| Crystal | Symmetry | Functional | Result |
|---|---|---|---|
| La2CdO2 | Fmmm | PET-OMat-S (machine-learned potential) | volume 23 Å³ per atom |
| NbTaSi4 | Cm, No. 8 | MS2 | density of states within about 0.2 eV of the Fermi level 0.552 states/eV per atom |